Simulation summary

Experiment gives TiO2 (P42/mnm) a smallest direct gap of 3.2 eV (rutile). HSE06 predicts that rutile (titanium dioxide) has a calculated E_g (direct) of 3.44 eV.
G0W0 from PBE gives monoclinic RbBa2P5O15 in Pc (based on the r2SCAN crystal structure) a calculated E_g (direct) of 8.53 eV.